Simulation summary

formula & system & functional & remark & Hirshfeld spin population on each CO ligand & Hirshfeld spin population on the methyl isocyanide ligand \\
\hline
gaseous MnCp(CO)2(CNMe)⁻ & doublet, anion of: dicarbonyl(cyclopentadienyl)(methyl isocyanide)manganese & ωB97X-D3(BJ) & the ion is at best metastable & -0.03 & 0.62 \\